One H2O molecule in HfO2 glass (most stable location in one simulation box, center-to-nearest-atom distance in undisturbed glass: 2.08 Å, shortest contact: H···O 1.43 Å) was studied in r2SCAN on r2SCAN+rVV10 geometries (remark: not checked against measurements; a learned potential made the glass; bonds of the glass change; for the intact gas, which may also react with the glass), where its insertion energy (from the gas phase, negative when bound) equals -0.61 eV.

Within r²SCAN, interstitially incorporated Al in amorphous LaAlO3 (q = +1, midgap Fermi level, mean over the most stable site in each supercell) (remark: not checked against measurements; a learned potential made the glass) is found to have a solution energy referenced to bulk Al of -0.39 eV and a solution energy referenced to the isolated Al atom of -3.98 eV.

A substitutional Mn impurity at the Ru site (Mn_Ru) in AlRu (space group Pm-3m) was studied in PBEsol on r2SCAN geometries (remark: not checked against measurements), where its heat of solution of manganese (references: bulk Mn and bulk Ru) equals 0.50 eV.

Cl trapped at a vacancy of Si in TiSi2 (space group Fddd) (Cl neighboring 5 Ti and 9 Si, vacancy creation included, reference states: Cl2(g) for added Cl, elemental silicon for removed Si) was studied in r2SCAN+rVV10 on rescaled r2SCAN geometries (remark: not checked against measurements), where its solution energy E_sol excluding zero-point energy equals 0.88 eV and its solution energy with zero-point vibrational energy (ZPVE) evaluated at the r2SCAN level equals 0.91 eV.